{"formula": "CaZn3Si2", "sg": "C2/m", "xc": "r2SCAN meta-GGA", "plasma frequency ωp [eV]": 3.00, "RMS Fermi velocity [×10⁵ m/s]": 5.90, "interconnect figure of merit ρλ [×10⁻¹⁶ Ω m²]": 34.4, "min. plasma freq. [eV]": 2.52, "maximum Drude plasma frequency [eV]": 3.35, "best-axis ρλ [×10⁻¹⁶ Ω m²]": 28.9}
{"formula": "Sr3Al4", "sg": "Cmcm, #63", "xc": "r2SCAN meta-GGA", "plasma frequency ωp [eV]": 2.60, "RMS Fermi velocity [×10⁵ m/s]": 3.65, "interconnect figure of merit ρλ [×10⁻¹⁶ Ω m²]": 29.2, "min. plasma freq. [eV]": 1.27, "maximum Drude plasma frequency [eV]": 3.69, "best-axis ρλ [×10⁻¹⁶ Ω m²]": 15.7}
{"formula": "Sc4Bi2SbAs", "sg": "P2/m, #10", "xc": "r2SCAN+rVV10", "plasma frequency ωp [eV]": 2.41, "RMS Fermi velocity [×10⁵ m/s]": 5.81, "interconnect figure of merit ρλ [×10⁻¹⁶ Ω m²]": 51.0, "min. plasma freq. [eV]": 2.24, "maximum Drude plasma frequency [eV]": 2.64, "best-axis ρλ [×10⁻¹⁶ Ω m²]": 43.1}
{"formula": "Th5AsS4", "sg": "Immm, #71", "xc": "r2SCAN meta-GGA", "plasma frequency ωp [eV]": 5.01, "RMS Fermi velocity [×10⁵ m/s]": 6.18, "interconnect figure of merit ρλ [×10⁻¹⁶ Ω m²]": 12.8, "min. plasma freq. [eV]": 4.92, "maximum Drude plasma frequency [eV]": 5.13, "best-axis ρλ [×10⁻¹⁶ Ω m²]": 12.5}
{"formula": "Ca8PtAg2", "sg": "Cm", "xc": "r2SCAN meta-GGA", "plasma frequency ωp [eV]": 2.64, "RMS Fermi velocity [×10⁵ m/s]": 3.56, "interconnect figure of merit ρλ [×10⁻¹⁶ Ω m²]": 26.9, "min. plasma freq. [eV]": 2.20, "maximum Drude plasma frequency [eV]": 2.90, "best-axis ρλ [×10⁻¹⁶ Ω m²]": 24.2}
{"formula": "Ba5LaTe6", "sg": "C2/m", "xc": "r2SCAN+rVV10", "plasma frequency ωp [eV]": 2.17, "RMS Fermi velocity [×10⁵ m/s]": 5.23, "interconnect figure of merit ρλ [×10⁻¹⁶ Ω m²]": 56.1, "min. plasma freq. [eV]": 2.06, "maximum Drude plasma frequency [eV]": 2.37, "best-axis ρλ [×10⁻¹⁶ Ω m²]": 47.4}
{"formula": "Pr3Os", "sg": "Pnma, #62", "xc": "r2SCAN meta-GGA", "plasma frequency ωp [eV]": 1.97, "RMS Fermi velocity [×10⁵ m/s]": 2.23, "interconnect figure of merit ρλ [×10⁻¹⁶ Ω m²]": 31.2, "min. plasma freq. [eV]": 1.75, "maximum Drude plasma frequency [eV]": 2.26, "best-axis ρλ [×10⁻¹⁶ Ω m²]": 24.4}
{"formula": "MnRh6Cu", "sg": "P4/mmm, #123", "xc": "r2SCAN meta-GGA", "plasma frequency ωp [eV]": 4.78, "RMS Fermi velocity [×10⁵ m/s]": 2.96, "interconnect figure of merit ρλ [×10⁻¹⁶ Ω m²]": 7.44, "min. plasma freq. [eV]": 4.62, "maximum Drude plasma frequency [eV]": 4.86, "best-axis ρλ [×10⁻¹⁶ Ω m²]": 7.19}
{"formula": "Ag5Al3", "sg": "P-1, #2", "xc": "r2SCAN meta-GGA", "plasma frequency ωp [eV]": 6.79, "RMS Fermi velocity [×10⁵ m/s]": 10.9, "interconnect figure of merit ρλ [×10⁻¹⁶ Ω m²]": 12.2, "min. plasma freq. [eV]": 6.21, "maximum Drude plasma frequency [eV]": 7.16, "best-axis ρλ [×10⁻¹⁶ Ω m²]": 11.0}
{"formula": "Mg6PtSn2", "sg": "Immm, #71", "xc": "r2SCAN meta-GGA", "plasma frequency ωp [eV]": 3.97, "RMS Fermi velocity [×10⁵ m/s]": 5.90, "interconnect figure of merit ρλ [×10⁻¹⁶ Ω m²]": 20.1, "min. plasma freq. [eV]": 3.78, "maximum Drude plasma frequency [eV]": 4.09, "best-axis ρλ [×10⁻¹⁶ Ω m²]": 18.9}
{"formula": "Ca5ZnGa4", "sg": "P4/mmm, #123", "xc": "r2SCAN meta-GGA", "plasma frequency ωp [eV]": 5.74, "RMS Fermi velocity [×10⁵ m/s]": 8.09, "interconnect figure of merit ρλ [×10⁻¹⁶ Ω m²]": 12.6, "min. plasma freq. [eV]": 5.12, "maximum Drude plasma frequency [eV]": 6.03, "best-axis ρλ [×10⁻¹⁶ Ω m²]": 11.6}
{"formula": "CaIr3Ge7", "sg": "R-3c, #167", "xc": "r2SCAN meta-GGA", "plasma frequency ωp [eV]": 2.62, "RMS Fermi velocity [×10⁵ m/s]": 4.00, "interconnect figure of merit ρλ [×10⁻¹⁶ Ω m²]": 31.8, "min. plasma freq. [eV]": 1.92, "maximum Drude plasma frequency [eV]": 2.91, "best-axis ρλ [×10⁻¹⁶ Ω m²]": 26.0}
{"formula": "Y2InGa3", "sg": "Fmmm, #69", "xc": "r2SCAN meta-GGA", "plasma frequency ωp [eV]": 4.38, "RMS Fermi velocity [×10⁵ m/s]": 6.56, "interconnect figure of merit ρλ [×10⁻¹⁶ Ω m²]": 17.7, "min. plasma freq. [eV]": 3.75, "maximum Drude plasma frequency [eV]": 4.80, "best-axis ρλ [×10⁻¹⁶ Ω m²]": 15.2}
{"formula": "TiPdSi", "sg": "P21/m, #11", "xc": "r2SCAN meta-GGA", "plasma frequency ωp [eV]": 1.64, "RMS Fermi velocity [×10⁵ m/s]": 2.02, "interconnect figure of merit ρλ [×10⁻¹⁶ Ω m²]": 40.0, "min. plasma freq. [eV]": 1.16, "maximum Drude plasma frequency [eV]": 2.25, "best-axis ρλ [×10⁻¹⁶ Ω m²]": 24.0}
{"formula": "MoFe3Pt4", "sg": "Pmma, #51", "xc": "r2SCAN meta-GGA", "plasma frequency ωp [eV]": 3.29, "RMS Fermi velocity [×10⁵ m/s]": 3.54, "interconnect figure of merit ρλ [×10⁻¹⁶ Ω m²]": 18.2, "min. plasma freq. [eV]": 2.78, "maximum Drude plasma frequency [eV]": 3.55, "best-axis ρλ [×10⁻¹⁶ Ω m²]": 15.3}
{"formula": "RbNaN4", "sg": "I41/amd, #141", "xc": "r2SCAN meta-GGA", "plasma frequency ωp [eV]": 2.00, "RMS Fermi velocity [×10⁵ m/s]": 2.85, "interconnect figure of merit ρλ [×10⁻¹⁶ Ω m²]": 39.2, "min. plasma freq. [eV]": 1.15, "maximum Drude plasma frequency [eV]": 2.31, "best-axis ρλ [×10⁻¹⁶ Ω m²]": 30.0}